formula; symmetry; system; lab value; method; remark; result
Re3HfS4Te4; R3m, No. 160; -; -; r2SCAN meta-GGA; -; V/N 23 Å³/atom
AgNi3Cu2; P-3m1, No. 164; on the lattice of CoNi3Cu2; -; DFT (PBEsol); -; bulk elastic modulus 283 GPa
ReNi7; Fm-3m, No. 225; -; -; DFT (PBEsol); -; magnetization M 0.3 μ_B/atom
Fe5Al3; Im-3m, No. 229; -1% biaxial strain in the (001) plane; -; HSEsol; -; calculated electronic band gap 0.0 eV
Ni5Ag2Sb; I4/mmm, No. 139; -; -; r2SCAN meta-GGA; -; "electronic density of states near the Fermi level (within about 0.2 eV) 0.722 states/eV per atom; modulus of rigidity (Hill average) 55.39 GPa; Young's modulus E in the Hill approximation 149.4 GPa; stiffness matrix element C11 228.9 GPa; stiffness matrix element C12 111.0 GPa; stiffness matrix element C13 151.0 GPa"
ZrMnGe; I4/mmm, No. 139; +1.5% uniaxial strain along [001]; -; BEEF-vdW; -; "electronic density of states near the Fermi level (within about 0.2 eV) 0.733 states/eV per atom; spin polarization ratio near the Fermi energy 1.77 %; largest on-site spin moment 2.254 μ_B; E_strain 2.137 meV atom⁻¹; axial stress under uniaxial loading (tensile positive) 2.714 GPa"
ZrHf3Si3Ge; Pm; -; -; vdW-DF-cx; -; electronic density of states near the Fermi level (within about 0.2 eV) 0.267 states/eV per atom
NiPt3Si8; Pm-3m; +2.4% biaxial strain in the (110) plane, other dimensions held; -; DFT (PBEsol); doubtful: two programs disagree under PBEsol; refractive index n (λ = 193 nm) 2.038
ScGaInYN4; Pm, No. 6; -; -; DFT (PBEsol); without LO-TO splitting; highest phonon wavenumber at q = 0 (without LO–TO splitting) 624 1/cm
Se; R-3m, No. 166; at 1.5 GPa; Se (amorphous) at ambient pressure: refractive index 2.92 (at 589 nm, 298 K); r2SCAN+D3(BJ); doubtful: the result may have an error that comes from the set-up or the analysis; "reflectivity R(λ = 589 nm) 40.05 %; refractive index n (λ = 589 nm) 2.773; Im(ñ) at 589 nm 2.066"
ordered CaHf0.5Ti0.5O3; I4/m, No. 87; -; -; evGW0@r2SCAN; -; calculated electronic band gap 5.2 eV
SrYF5; P4/mmm; -; -; DFT-LDA; -; average electron effective mass 0.74 mₑ
LuTi3N4; P63/mmc, No. 194; -; -; HSE12s; -; lowest optical phonon frequency at Γ (imaginary shown as negative) 70.90 1/cm
Sr2LuBiO6; C2/m, No. 12; -; -; MACE-MPA-0 (machine-learned potential); without LO-TO splitting; highest phonon wavenumber at q = 0 (without LO–TO splitting) 665 1/cm
CoNi6AgAl8; Cmmm, No. 65; -; -; PET-OMat-S (machine-learned potential); -; E_f -0.6 eV per atom
ordered Mg0.25Hg0.25Zn0.5Te0.25Se0.75; Cm, No. 8; -; -; HSE06 hybrid DFT; -; "lattice parameter a 8.397 Å; b-axis lattice constant 8.453 Å; c 7.360 Å; mass density 5.571 g/cm^3; mean nearest-neighbour distance 2.541 Å; lattice angle β of the conventional cell 124.7 °"
Pd3PtTe6; R3m; -; -; HSE06 hybrid DFT; doubtful: it includes the strain energy of another functional's geometry; E_f -0.4 eV per atom
Ru6Cu2IrCo6; Cm, No. 8; +1.6% uniaxial strain along [001], other dimensions held; -; HISS; not the ground state; calculated electronic band gap 0.0 eV
ordered TiSi0.5Ge0.5; Pmmm, No. 47; -; -; PET-OMat-S (machine-learned potential); without LO-TO splitting; highest phonon wavenumber at q = 0 (without LO–TO splitting) 355 1/cm
Hf3Co4Ga; P4/mmm; -; -; DFT (PBEsol); -; E_f -0.4 eV per atom
Bi2O2Se; I4/mmm, No. 139; -2.4% uniaxial strain along [100], other dimensions held; -; TASK; -; calculated lowest direct band-gap energy E_dir 2.478 eV
NaAs4N3O6; P6/mmm; -; -; SOGGA; -; average electron effective mass 0.41 mₑ
Y2ScAlO6; C2/m, No. 12; -; -; SevenNet-0+D3(BJ) (machine-learned potential); -; E_f -3.5 eV per atom
TaCrNb2C4; C2/m, No. 12; -; -; MACE-MPA-0 (machine-learned potential); -; "modulus of rigidity (Hill average) 166.2 GPa; Young's modulus E in the Hill approximation 421.4 GPa; Poisson's ratio (Hill) 0.268; longitudinal wave speed c_L in a polycrystal 7.615 km/s; shear sound speed (polycrystalline) 4.285 km/s; θ_D from elastic constants 644.0 K"
VCrPt6; P4/mmm, No. 123; -1.5% biaxial strain in the (001) plane; -; DFT-LDA; -; magnetization M 0.5 μ_B/atom
ZnV2O4; I41/amd, No. 141; +3% biaxial strain in the (001) plane; -; HSE06 hybrid DFT; -; magnetization M 0.0 μ_B/atom
TaNi; Pnma, No. 62; -; -; DFT-LDA; -; electronic density of states near the Fermi level (within about 0.2 eV) 0.828 states/eV per atom
BaHg4Sb2; C2/m; -; -; MACE-MPA-0 (machine-learned potential); -; E_f -0.2 eV per atom
NbRh2Co; P4/mmm, No. 123; -; -; r2SCAN meta-GGA; -; "stiffness matrix element C13 196.6 GPa; stiffness matrix element C33 418.2 GPa; stiffness matrix element C44 178.2 GPa; Poisson's ratio (Hill) 0.264; longitudinal wave speed c_L in a polycrystal 6.531 km/s; shear sound speed (polycrystalline) 3.698 km/s"
MgZrIrAl; F-43m, No. 216; -; -; rSCAN; -; calculated electronic band gap 1.1 eV
Nb3C2; P4/mbm; -; -; OFR2; -; electronic density of states near the Fermi level (within about 0.2 eV) 0.444 states/eV per atom
La2TiZnTa2O2; P-4m2, No. 115; -; -; SevenNet-l3i5 (machine-learned potential); -; lowest optical phonon frequency at Γ (imaginary shown as negative) 36.28 1/cm